First-principles data

Q: What does DFT (PBEsol) give for TlSnBi (P3m1, No. 156)?
A: The formation energy is 0.02 eV/atom.

Task: estimate the SCAN result for nickel monocarbide (NiC) (Cmcm, No. 63).
Answer: formation energy 0.60 eV/atom

Task: estimate the DFT (r2SCAN) result for B1 lead selenide.
Answer: formation energy -0.68 eV/atom
Experiment gives it a formation enthalpy of -102.9 kJ/mol (298 K).

Task: estimate the r²SCAN+rVV10 result for Ca4CdPb2 (R-3m) (remark: doubtful: it includes the strain energy of another functional's geometry).
Answer: formation energy -0.58 eV/atom

Task: estimate the DFT (r2SCAN) result for Sc$_{3}$BiS$_{2}$ (Immm, No. 71).
Answer: formation energy -1.57 eV/atom

Q: What does DFT (r2SCAN) give for Pd4Ag2AlGa (Pmmm) (1 + 1 superlattice)?
A: The formation energy is -0.54 eV/atom.

Q: What does r²SCAN+rVV10+SOC give for ordered Mo$_{0.25}$W$_{0.75}$ (Immm, No. 71) (remark: doubtful: it includes the strain energy of another functional's geometry)?
A: The formation energy is 0.01 eV/atom.

Q: What does MACE-MPA-0 (machine-learned potential) give for VRh (P4/mmm)?
A: The formation energy is -0.37 eV/atom.

Q: What does SevenNet-l3i5 (machine-learned potential) give for Cd2OTe (I-42d)?
A: The formation energy is -0.66 eV/atom.

Q: What does SevenNet-l3i5 (machine-learned potential) give for Zr$_{8}$NiPtAlGa (P4, No. 75) (2 + 2 superlattice)?
A: The formation energy is -0.45 eV/atom.

Q: What does DFT (PBEsol) give for ordered SrYCuSe$_{0.5}$S$_{0.5}$Te$_{2}$ (Amm2, No. 38)?
A: The formation energy is -1.36 eV/atom.

Task: estimate the DFT (LDA) result for ScTe (P63/mmc) (remark: doubtful: it includes the strain energy of another functional's geometry).
Answer: formation energy -1.25 eV/atom

Task: estimate the hybrid DFT (HSE06) result for BaCaZrPbO$_{6}$ (C2/m, No. 12) (2 + 2 superlattice).
Answer: formation energy -2.58 eV/atom

Task: estimate the TM result for V2Ru4ZnSi (P4/nmm) (2 + 2 superlattice) (remark: doubtful: it includes the strain energy of another functional's geometry).
Answer: formation energy -0.53 eV/atom

Q: What does hybrid DFT (HSE06) give for K$_{2}$BiSbS$_{2}$Te$_{2}$ (P2$_{1}$/m, No. 11) (2 + 2 superlattice) (remark: doubtful: it includes the strain energy of another functional's geometry)?
A: The formation energy is -0.66 eV/atom.

Q: What does MACE-MPA-0 (machine-learned potential) give for TiNi$_{2}$SiGe (P4/mmm, No. 123) (2 + 2 superlattice)?
A: The formation energy is -0.55 eV/atom.

Task: estimate the revTPSS result for SrPtSnSiGe (P4mm, No. 99) (1 + 1 superlattice) (remark: doubtful: it includes the strain energy of another functional's geometry).
Answer: formation energy -0.66 eV/atom

Task: estimate the hybrid DFT (HSE06) result for U2CuNiP4 (P21/m) (2 + 2 superlattice) (remark: doubtful: it includes the strain energy of another functional's geometry).
Answer: formation energy -1.01 eV/atom

Q: What does DFT (r2SCAN) give for ordered ZrTe$_{0.5}$Se$_{0.5}$ (P2$_{1}$/c, No. 14) (2 + 2 superlattice)?
A: The formation energy is -1.22 eV/atom.

Task: estimate the DFT (r2SCAN) result for ordered BaAg$_{2}$ZnSi$_{0.5}$Ge$_{0.5}$ (Pmn2$_{1}$, No. 31) (2 + 2 superlattice).
Answer: formation energy -0.22 eV/atom

Q: What does DFT (r2SCAN) give for ordered InBr$_{0.5}$Cl$_{0.5}$ (P4/mmm, No. 123) (1 + 1 superlattice) (remark: doubtful: it includes the strain energy of another functional's geometry)?
A: The formation energy is -0.83 eV/atom.

Task: estimate the DFT (PBEsol) result for HfScNb2 (Cmm2).
Answer: formation energy 0.12 eV/atom

Q: What does RPA@r²SCAN give for NaCl-type indium arsenide?
A: The formation energy is -0.10 eV/atom.
In the lab, InAs (F-43m) shows a formation enthalpy of -58.6 kJ/mol (298 K).

Task: estimate the hybrid DFT (HSE06) result for PtPdFe$_{3}$ (I4mm, No. 107) (remark: doubtful: it includes the strain energy of another functional's geometry).
Answer: formation energy -0.23 eV/atom

Task: estimate the DFT (LDA) result for NbMo$_{3}$ (P4/mmm, No. 123) (remark: doubtful: it includes the strain energy of another functional's geometry).
Answer: formation energy -0.07 eV/atom

Q: What does DFT (r2SCAN) give for Pd6SeS (C2/m) (2 + 2 superlattice)?
A: The formation energy is -0.24 eV/atom.

Q: What does rev-vdW-DF2 give for ordered W$_{0.5}$Mo$_{0.5}$PBr (P3m1, No. 156)?
A: The formation energy is -0.26 eV/atom.

Task: estimate the TPSS result for Ru$_{2}$Ni$_{4}$Al$_{2}$C (P4/mmm, No. 123) (remark: doubtful: it includes the strain energy of another functional's geometry).
Answer: formation energy -0.27 eV/atom

Task: estimate the PET-MAD-S 1.6 (machine-learned potential) result for Os8AlGa (P4/n) (2 + 2 superlattice).
Answer: formation energy 0.13 eV/atom

Task: estimate the r²SCAN-L result for ordered Hf$_{0.5}$Zr$_{0.5}$C (P6$_{3}$/mmc, No. 194) (remark: doubtful: it includes the strain energy of another functional's geometry).
Answer: formation energy -0.97 eV/atom

Task: estimate the rSCAN result for BeAlGaTe$_{4}$ (I-4, No. 82) (1 + 1 superlattice) (remark: doubtful: it includes the strain energy of another functional's geometry).
Answer: formation energy -0.49 eV/atom

Task: estimate the MS1 result for MoNi3Cu4 (P-4m2) (remark: doubtful: it includes the strain energy of another functional's geometry).
Answer: formation energy 0.17 eV/atom